bimolecular oxidative-addition reaction between RhCl(CO)(g) and SiH2Cl2(g) producing RhH(SiHCl2)Cl(CO)(g)
functional: ωB97X-D3(BJ)
Hirshfeld charge of Rh in the first reactant: 0.40 e
Si–H bond length (reacting bond, second reactant): 1.47 Å
Mayer bond order of the reacting Si-H bond in the second reactant: 0.94
Hirshfeld charge at the Si center of the second reactant: 0.35 e

the gas-phase oxidative addition Rh(acac)(CO) + HI → RhH(acac)I(CO), acac: acetylacetonate
functional: ωB97X-D3(BJ)
Hirshfeld charge of Rh in the first reactant: 0.26 e
I–H bond length (reacting bond, second reactant): 1.61 Å
Mayer bond order of the reacting I-H bond in the second reactant: 0.99
Hirshfeld charge at the I center of the second reactant: -0.06 e

gas-phase oxidative addition RhCp(CO) + CH4 → RhH(CH3)Cp(CO)
functional: ωB97X-D3(BJ)
Hirshfeld charge of Rh in the first reactant: 0.22 e
C–H bond length (reacting bond, second reactant): 1.10 Å
Mayer bond order of the reacting C-H bond in the second reactant: 1.00
Hirshfeld charge at the C center of the second reactant: -0.17 e